[r2SCAN+U] beta-MoO3 (P2_1/c): shear modulus of elasticity = 37 GPa, Young modulus = 85 GPa
[r²SCAN] triclinic Mg11CdSb6N18 (P1): shear modulus of elasticity = 63 GPa, Young modulus = 161 GPa
[r²SCAN] triclinic Y3BiO6 (P-1): shear modulus of elasticity = 32 GPa, Young modulus = 83 GPa
[r2SCAN+rVV10] orthorhombic Sc3Ge2Te (Pmmn): shear modulus of elasticity = 49 GPa, Young modulus = 121 GPa
[r2SCAN+rVV10] trigonal LiMg3Ir2GaGe (P-3m1): shear modulus of elasticity = 40 GPa, Young modulus = 106 GPa
[r²SCAN] tetragonal Li21Pd16H21 (I4/mmm): shear modulus of elasticity = 40 GPa, Young modulus = 100 GPa
[r²SCAN] tetragonal Bi4Au2O9 (P-42_1c): shear modulus of elasticity = 28 GPa, Young modulus = 72 GPa
[r2SCAN+rVV10] orthorhombic CaGa2Te4 (Cccm): shear modulus of elasticity = 18 GPa, Young modulus = 45 GPa